According to r2SCAN ΔSCF on r2SCAN+rVV10 geometries, an I atom (bonded to Si; accepting an H bond from O) of intact adsorbed SiH2I2 on amorphous InGaZnO4 with 6.9 OH per nm² (coverage 0.86 per nm²) (remark: its lab check passed, but had no case like this; one small patch, and a learned potential made the glass; the surface is metastable, as it has a lower form; at best metastable, as a reacted form is lower) has an I 3d5/2 binding energy (referenced to the vacuum level of the adsorbate-free surface, calibrated to one measured line) of 625.41 eV. According to transition-state theory on HSE06-D3(BJ)//r2SCAN+rVV10, RuO4 adsorbed on a full inhibitor layer of butyltrihydroxysilane (bound by Si(nBu)(OH)3 → SiC4H11O3* + H*; 2.8 per nm²) on methylated amorphous SiO2 (a model of SiOCH), with 2.8 Si-CH3 and 1.4 OH per nm² (1.45 nm² cell, gas at 10 Pa) (remark: not checked against measurements; one patch of a glass that a learned potential made; the slab may have a lower form; with estimated vibrations) has a log10 of the equilibrium fractional coverage by the intact molecule at 250 °C, ignoring reactions of -7.4.